Calculated properties

1. Ag3Mg8Al3S14 (#4), compare: mixture: RPBE against the same mixture RPBE energy relative to the mixture of competing phases -15 meV per atom
2. Cs3MnF5 (#123), compare: mixture: RPBE against the same mixture RPBE energy relative to the mixture of competing phases 3 meV per atom
3. Li4Ni3GaGe2 (#160), compare: mixture: RPBE against the same mixture RPBE energy relative to the mixture of competing phases 22 meV per atom
4. NaCaC9 (P-3m1), compare: mixture: RPBE against the same mixture RPBE energy relative to the mixture of competing phases 57 meV per atom
5. Fr2GeRnF6 (#139), compare: mixture: RPBE against the same mixture RPBE energy relative to the mixture of competing phases 28 meV per atom
6. Na3Li4Cu2Cl11 (#2), compare: mixture: RPBE against the same mixture RPBE energy relative to the mixture of competing phases 25 meV per atom
7. ordered W0.8Mo0.2C (#187), compare: mixture: RPBE against the same mixture RPBE energy relative to the mixture of competing phases 1 meV per atom
8. NiZnGe (#216), compare: mixture: RPBE against the same mixture RPBE energy relative to the mixture of competing phases 50 meV per atom
9. CaTmNiGe3 (#65), compare: mixture: RPBE against the same mixture RPBE energy relative to the mixture of competing phases 41 meV per atom
10. KLi6AsSe2 (R-3m), compare: mixture: RPBE against the same mixture RPBE energy relative to the mixture of competing phases 34 meV per atom
11. PdP3 (Im-3), compare: mixture: RPBE against the same mixture RPBE energy relative to the mixture of competing phases 73 meV per atom
12. Pb2HfTiO6 (#160), compare: mixture: RPBE against the same mixture RPBE energy relative to the mixture of competing phases 43 meV per atom